Calculated properties

baddeleyite-type hafnium dioxide, Moᵢ defect, M_tot = 1 μ_B at q = -3, M_tot = 0 μ_B at q = -4; DD-r2SCAN + one-dimensional multiphonon theory with HSE06 coupling (remark: one charge is never the lowest (negative U); the repulsion is overstated; such values missed their lab check badly, and real capture can be far faster); direct NMP electron capture cross section, 300 K, charge state -3: 1.7e-22 cm²
β-trisilicon tetranitride, Re(Si) defect, total magnetic moment 0 μB for q = -1 and 1 μB for q = -2, metastable configuration at q = -1; HISS + one-dimensional multiphonon theory with HSE06 coupling (remark: one charge is never the lowest (negative U); other routes probably dominate; such values missed their lab check badly, and real capture can be far faster); hole trapping cross-section at 300 K, direct multiphonon mechanism, trap charge -2 before capture: 2.4e-22 cm²
4H-carborundum, nearest-neighbor Mg(Si)–V(C) pair, on the hexagonal site of C and the quasi-cubic site of Si, magnetic moment 1 μB at charge -1 and 0 μB at charge -2, metastable configuration at charge -1; HISS + one-dimensional multiphonon theory with HSE06 coupling (remark: such values missed their lab check badly, and real capture can be far faster); direct NMP electron capture cross section, 300 K, charge state -1: 3.3e-16 cm²